Computed values

r²SCAN run on CsH4F5 (Fdd2, no. 43) finished: formation energy = -1.98 eV atom⁻¹
PBEsol+DMFT at 600 K, paramagnetic run on Ruddlesden-Popper Sr2FeO4, double counting: following, kelvin: 600 finished: calculated paramagnetic-phase band gap from dynamical mean-field theory = 0.0 eV, largest long-lived local moment along one axis in paramagnetic DMFT = 3.8 Bohr magnetons, max. local √⟨m_z²⟩ (DMFT) = 3.93 Bohr magnetons
r²SCAN run on MgAlO(PO4) (C2/c, no. 15) finished: density = 3.32 g/cc, E_hull (compound itself excluded from the hull) = 35 meV per atom, cohesion energy = 5.78 eV atom⁻¹; vs experiment: MgAlO(PO4) (α, monoclinic): density 2.71 g/cm³ (calculated from X-ray cell)
r²SCAN run on La3Pd5Si (Imma, no. 74) finished: volume = 21.1 Å³ per atom
r²SCAN run on U3Co2Si7 (Cmmm) finished: formation energy = -0.51 eV atom⁻¹
r²SCAN run on Cs2MgH4 (I4/mmm, no. 139) finished: formation energy = -0.33 eV atom⁻¹
r²SCAN run on Sc2Fe (P-1, no. 2) finished: density = 4.07 g/cc, cohesion energy = 4.21 eV atom⁻¹, total density of states (TDOS) at EF = 0.647 per eV per atom
r²SCAN run on V2Co5Si3 (I4/m, no. 87) finished: formation energy = -0.45 eV atom⁻¹